Rb3K3Pd3SiC5 [No. 157], middle pair / LC-ωPBE (remark: doubtful: it includes the strain energy of another functional's geometry) / interaction energy of the pair (negative for attraction): 0.957 eV
ZrTeS4 [No. 10], 2D slab, number of layers: 1 / HISS+SOC / electron affinity: 4.65 eV